Q: What does PBEsol give for gallium aluminum nitride (GaAlN2) [R3m, rhombohedral] (remark: doubtful: it includes the strain energy of another functional's geometry)?
A: The energy relative to the P-4m2 ordering is 3.467 meV atom⁻¹.

Q: What does HSE03 give for hafnium zirconium oxide (Hf3ZrO8) [C2/c, monoclinic] (remark: doubtful: it includes the strain energy of another functional's geometry)?
A: The energy relative to the P-4m2 ordering is 0.623 meV atom⁻¹.